Formula & Symmetry & Method & Result \\
\hline
ordered Cd$_{0.2}$Zn$_{0.8}$O & I4/mmm, tetragonal & MACE-MPA-0 (machine-learned potential) & lowest optical phonon at the zone centre (negative if imaginary) 68.04 cm⁻¹ \\
Ag1 Ca1 Ge1 Si2 & I4mm, tetragonal & MS2 & formation energy -0.05 eV per atom \\